Calculated properties

With transition-state theory on ωB97M-V//r2SCAN+rVV10, we obtain for the reaction N-H* + SiH2(NEt2)2 → N-SiH(NEt2)2* + H2 (SiH2(NEt2)2 = bis(diethylamino)silane) on NH2/NH-terminated amorphous Si3N4 (4.3 NH2/nm², 4.3 NH/nm²) (surface cell area 2.33 nm², p = 10 Pa) (remark: r2SCAN+rVV10 missed its lab check on sticking probabilities; its edge-sharing tetrahedra may be unusually reactive; one patch of a glass that a learned potential made; the slab has a lower form; with estimated vibrations) a log10 of the rate constant from the adsorbed state in s⁻¹ at 250 °C of -2.8.
With transition-state theory on HSE06-D3(BJ)//r2SCAN+rVV10, we obtain for the reaction [C2H2N3]* + HfCl4 → Cl* + [C2H2N3]HfCl3 at a full inhibitor layer of 1,2,4-triazole (bound by triazole + OH* → C2H2N3* + H2O; 3.4 per nm²), less one molecule per cell, on amorphous SiO2 surface bearing 4.1 OH groups per nm² (surface cell area 1.45 nm², p = 10 Pa) (remark: not checked against measurements; one patch of a glass that a learned potential made; the slab has a lower form; with estimated vibrations) a log10 of the rate constant from the adsorbed state in s⁻¹ at 250 °C of -2.5.
Calculations on the reaction O-H* + MoCl5 → O-MoCl4* + HCl at a full inhibitor layer of butylphosphonic acid (bound by BuPO3H2 + OH* → PC4H10O3* + H2O; 5.4 per nm²), less one molecule per cell, on amorphous Al2O3 surface bearing 7.2 OH groups per nm² (surface cell area 1.11 nm², p = 10 Pa) with transition-state theory on rev-vdW-DF2//r2SCAN+rVV10 (remark: not checked against measurements; from a constrained structure, not a true saddle; one patch of a glass that a learned potential made; the reference layer relaxed to a lower form; the slab has a lower form; the true top may be higher; with estimated vibrations) yield a log10 of the rate constant from the adsorbed state in s⁻¹ at 400 °C of -7.1.
Calculations on the reaction HfCp(NMe2)3 → Hf(C5H5)(NMe2)2* + NMe2* (HfCp(NMe2)3 = (cyclopentadienyl)tris(dimethylamido)hafnium) at a full inhibitor layer of trimethylamine (bound by NMe3 → C3H8N* + ½ H2; 3.2 per nm²) on bare Ru(0001) (1.57 nm² cell, gas at 10 Pa) with transition-state theory on rev-vdW-DF2//r2SCAN+rVV10 (remark: not checked against measurements; from a constrained structure, not a true saddle; the inhibitors move aside, over an unknown barrier; with estimated vibrations) yield a log10 of the rate constant from the adsorbed state in s⁻¹ at 250 °C of -16.2.
With transition-state theory on optB88-vdW//r2SCAN+rVV10, we obtain for the reaction O-H* + Ru(tmm)(CO)3 → O-Ru(CO)3(tmm·H)* (Ru(tmm)(CO)3 = tricarbonyl(trimethylenemethane)ruthenium) at a full inhibitor layer of acetylacetone (enol) (bound by Hacac + OH* → C5H7O2* + H2O; 3.3 per nm²) on amorphous HfO2 surface bearing 6.7 OH groups per nm² (surface cell area 1.19 nm², p = 10 Pa) (remark: not checked against measurements; a higher saddle may lie on the way; a surface atom is drawn up, over an unknown barrier; an unconfirmed saddle; one patch of a glass that a learned potential made; with estimated vibrations) a log10 of the rate constant from the adsorbed state in s⁻¹ at 250 °C of -14.4.